DFT results

## orthorhombic ordered In0.75Al0.25P0.5Sb0.5 (Amm2)
hybrid DFT (HSE06) results
remark: doubtful: it includes the strain energy of another functional's geometry
ΔE relative to the Fmm2 configuration: 2.055 meV/atom

## orthorhombic Cu2HgGeSe2Te2 (Amm2)
DFT (PBEsol) results
ΔE relative to the Fmm2 configuration: 0.977 meV/atom

## orthorhombic Li2CdGeSe2Te2 (Ama2)
DFT (r2SCAN) results
ΔE relative to the Fmm2 configuration: 107.4 meV/atom

## orthorhombic ordered In0.5Ga0.5Te0.75S0.25 (Cmmm)
vdW-DF2 results
remark: doubtful: it includes the strain energy of another functional's geometry
ΔE relative to the Fmm2 configuration: -3.015 meV/atom

## triclinic Cu2HgSnS2Se2 (P1)
DFT (PBEsol) results
ΔE relative to the Fmm2 configuration: 8.326 meV/atom

## monoclinic Ag2CdSnSe2Te2 (C2)
OFR2 results
remark: doubtful: it includes the strain energy of another functional's geometry
ΔE relative to the Fmm2 configuration: -5.840 meV/atom

## monoclinic Ag2HgGeO4 (C2)
vdW-DF-cx results
remark: doubtful: it includes the strain energy of another functional's geometry
ΔE relative to the Fmm2 configuration: -23.32 meV/atom

## monoclinic Ag2HgGeSe2Te2 (C2)
DFT (LDA) results
remark: doubtful: it includes the strain energy of another functional's geometry
ΔE relative to the Fmm2 configuration: -6.301 meV/atom

## orthorhombic Cs2RbTaS2Se2 (Cmm2)
DFT (PBEsol) results
ΔE relative to the Fmm2 configuration: -7.458 meV/atom

## monoclinic Li2HgSiS2Se2 (C2)
DFT (PBEsol) results
ΔE relative to the Fmm2 configuration: -1.318 meV/atom

## Ir4CuNi3 (Pmm2)
BLYP results
remark: doubtful: it includes the strain energy of another functional's geometry
ΔE relative to the Fmm2 configuration: 0.479 meV/atom

## monoclinic Ag2CdSiSe2Te2 (Pc)
vdW-DF-cx results
remark: doubtful: it includes the strain energy of another functional's geometry
ΔE relative to the Fmm2 configuration: -8.546 meV/atom

## Zr4N4BrClI2 (Ama2)
vdW-DF results
remark: doubtful: it includes the strain energy of another functional's geometry
ΔE relative to the Fmm2 configuration: 0.253 meV/atom

## orthorhombic AgAuAl (Amm2)
SCAN results
remark: doubtful: it includes the strain energy of another functional's geometry
ΔE relative to the Fmm2 configuration: 11.25 meV/atom

## monoclinic Ag2ZnSiS2Te2 (Cm)
SG4 results
remark: doubtful: it includes the strain energy of another functional's geometry
ΔE relative to the Fmm2 configuration: -18.70 meV/atom

## orthorhombic Ag2SbGaTe4 (Aem2)
hybrid DFT (HSE06) results
remark: doubtful: it includes the strain energy of another functional's geometry
ΔE relative to the Fmm2 configuration: 37.01 meV/atom